{"formula": "Ga3Al3PSb5", "sg": "Pmm2", "xc": "r2SCAN", "lattice constant a [Å]": 4.275, "cell parameter along the b axis [Å]": 4.277, "length of lattice vector c [Å]": 18.12}
{"formula": "Rb3Mn2Br7", "sg": "I4/mmm", "xc": "HSE06", "remark": "not the ground state", "lattice constant a [Å]": 5.398, "length of lattice vector c [Å]": 27.70, "crystallographic density Dx [g/cm3]": 3.808, "mean NN distance [Å]": 2.900, "smallest interatomic separation [Å]": 2.632}
{"formula": "Sb3Te2S", "sg": "P-3m1", "xc": "r2SCAN+D3(BJ)", "lattice constant a [Å]": 4.176, "length of lattice vector c [Å]": 23.87}
{"formula": "modified spinel Mg2SiO4", "case": "Fe-for-Mg substitution (FeMg) (site 2 of 3), 1 in 16", "xc": "HSE06", "lattice constant a [Å]": 5.724, "cell parameter along the b axis [Å]": 11.43, "length of lattice vector c [Å]": 8.255, "average bond length at the dopant site (6 nearest neighbors) [Å]": 2.126, "relative change in mean atomic volume [%]": 0.393}
{"formula": "LaNiO3", "sg": "R-3c", "case": "P-for-Ni substitution (PNi), 1 in 8", "xc": "r2SCAN", "lattice constant a [Å]": 5.466, "length of lattice vector c [Å]": 13.10, "average bond length at the dopant site (6 nearest neighbors) [Å]": 1.726, "relative change in mean atomic volume [%]": 1.644}
{"formula": "ordered Sn0.0625Ge0.75Si0.1875", "sg": "Pm", "case": "P-for-Ge substitution (PGe) (site 9 of 12), 1 in 24", "xc": "r2SCAN", "lattice constant a [Å]": 6.983, "cell parameter along the b axis [Å]": 4.022, "length of lattice vector c [Å]": 13.27, "average bond length at the dopant site (4 nearest neighbors) [Å]": 2.411, "relative change in mean atomic volume [%]": 0.004}
{"formula": "ordered Hg0.25Zn0.75S", "sg": "Pm", "xc": "r2SCAN", "lattice constant a [Å]": 6.409, "cell parameter along the b axis [Å]": 3.875, "length of lattice vector c [Å]": 6.777}
{"formula": "L12 Pd3Sn", "sg": "Pm-3m", "case": "Pt-for-Pd substitution (PtPd), 1 in 24", "xc": "r2SCAN", "lattice constant a [Å]": 4.003, "average bond length at the dopant site (12 nearest neighbors) [Å]": 2.833, "relative change in mean atomic volume [%]": 0.076}
{"formula": "La5Pd2Al", "sg": "Fmmm", "case": "In-for-Al substitution (InAl), 1 in 4", "xc": "r2SCAN", "lattice constant a [Å]": 11.63, "cell parameter along the b axis [Å]": 11.63, "length of lattice vector c [Å]": 13.84, "average bond length at the dopant site (10 nearest neighbors) [Å]": 3.462, "relative change in mean atomic volume [%]": 0.810}
{"formula": "InGa5N5As", "sg": "Cm", "xc": "r2SCAN", "lattice constant a [Å]": 12.56, "cell parameter along the b axis [Å]": 3.359, "length of lattice vector c [Å]": 8.079}
{"formula": "AgCrO3F", "sg": "C2/m", "xc": "r2SCAN+D3(BJ)", "lattice constant a [Å]": 9.117, "cell parameter along the b axis [Å]": 7.613, "length of lattice vector c [Å]": 4.851, "conventional unit cell angle β [deg]": 96.55}
{"formula": "chalcopyrite CuGaTe2", "sg": "I-42d", "case": "Sb-for-Ga substitution (SbGa), 1 in 10", "xc": "r2SCAN", "lattice constant a [Å]": 6.065, "length of lattice vector c [Å]": 12.13, "average bond length at the dopant site (4 nearest neighbors) [Å]": 2.961, "relative change in mean atomic volume [%]": 2.052}